Calculated properties

Crystal & Case & Functional & Remark & Adsorption energy ΔE_ads (exothermic negative) [eV] \\
\hline
RhF₃ adsorbate on the RhAl(110) slab with mixed Al–Rh termination and a pre-existing C adlayer of 7.9 atoms/nm² & periodic surface cell of 1.01 square nanometres & rev-vdW-DF2 & this method missed its lab check on clean surfaces; the surface itself rearranges; a bond is so stretched that an adsorbate may be little more than its pieces; the layer rearranges into a lower form than its reference; an adsorbed state may be short-lived; may include a further rebuilding of the surface; the layer is metastable & -8.52 \\